Within HSE06 hybrid DFT, an added C atom (bonded to 2 O at 1.26 to 1.30 Å and 1 Si at 1.90 Å; 1.9 Å into the amorphous SiO2 from the interface at the C face (000-1) of 4H-SiC) at interstitial C (charge +2; 1.9 Å into the amorphous SiO2 from the interface at the C face (000-1) of 4H-SiC) in a stack of SiO2 on the polar faces of 4H-SiC (remark: one small model of the interface) is found to have a ground-state intrinsic atomic orbital (IAO) charge on the carbon atom of 0.35 e.